Within DFT (r2SCAN), Mg2MoO5 [Cc] is found to have a volume per atom of 11.1 A^3/atom.